{"formula": "cinnabar (HgS)", "sg": "P3₂21, no. 154", "case": "small electron polaron", "xc": "r2SCAN+rVV10", "remark": "no self-trapped carrier was found", "trapping energy [eV]": 0.00}
{"formula": "Sr₆SeS₅", "sg": "C2/m, no. 12", "case": "self-localized hole", "xc": "r2SCAN+rVV10", "remark": "no self-trapped carrier was found", "trapping energy [eV]": 0.00}
{"formula": "Mg3N2", "sg": "Ia-3", "case": "self-trapped electron", "xc": "r2SCAN", "remark": "no self-trapped carrier was found", "trapping energy [eV]": 0.00}
{"formula": "CaTi₂O₅", "sg": "Pbam, no. 55", "case": "small electron polaron", "xc": "r2SCAN", "trapping energy [eV]": 0.43, "level below conduction band [eV]": 1.00, "distortion energy [eV]": 0.57}
{"formula": "CaCN₂", "sg": "R3̄m, no. 166", "case": "self-localized hole", "xc": "r2SCAN", "trapping energy [eV]": 0.17, "level above valence band [eV]": 0.86, "distortion energy [eV]": 0.69}
{"formula": "Sn₂O(SO₄)", "sg": "P4̄2₁c, no. 114", "case": "self-localized hole", "xc": "r2SCAN", "trapping energy [eV]": 1.01, "level above valence band [eV]": 2.31, "distortion energy [eV]": 1.30, "hopping barrier [eV]": 0.49}
{"formula": "LaGaOS₂", "sg": "Pbcm, no. 57", "case": "small electron polaron", "xc": "r2SCAN", "remark": "no self-trapped carrier was found", "trapping energy [eV]": 0.00}
{"formula": "cubic SrTiO3", "sg": "Pm-3m", "case": "self-trapped electron", "xc": "r2SCAN", "remark": "The perfect crystal gains by a distortion that a defect or a carrier set off in another calculation, so it is probably unstable at 0 K, and these numbers are for the undistorted form; no self-trapped carrier was found", "trapping energy [eV]": 0.00}
{"formula": "ThNF", "sg": "R3̄m, no. 166", "case": "self-localized hole", "xc": "r2SCAN", "remark": "no self-trapped carrier was found", "trapping energy [eV]": 0.00}
{"formula": "GeSiS₃", "sg": "P2₁/c, no. 14", "case": "self-localized hole", "xc": "r2SCAN+rVV10", "trapping energy [eV]": 0.18, "level above valence band [eV]": 0.73, "distortion energy [eV]": 0.55, "hopping barrier [eV]": 0.13}
{"formula": "Ac₃Si₂S₈I", "sg": "C2/c, no. 15", "case": "self-localized hole", "xc": "r2SCAN+rVV10", "trapping energy [eV]": 0.39, "level above valence band [eV]": 1.35, "distortion energy [eV]": 0.96}
{"formula": "Hf3Ni4Bi4", "sg": "I-42m", "case": "self-trapped hole", "xc": "r2SCAN", "remark": "no self-trapped carrier was found", "trapping energy [eV]": 0.00}